Calculated properties

We ran HSE06 + transition-state theory with r2SCAN prefactors on low-density amorphous InGaZnO4 (mass density 4.75 g/cm³) containing an H_i defect (168-atom supercell, sample 1) (remark: a learned potential made the glass; the activation energy is too high, to judge by measurements) and found that its log10 of the defect's diffusivity in cm²/s (charge +1, at 100 °C) is -16.1, its log10 of the defect's diffusivity in cm²/s (charge +1, at 200 °C) is -13.1, its log10 of the defect's diffusivity in cm²/s (charge +1, at 300 °C) is -11.2 and its log10 of the defect's diffusivity in cm²/s (charge +1, at 400 °C) is -9.8.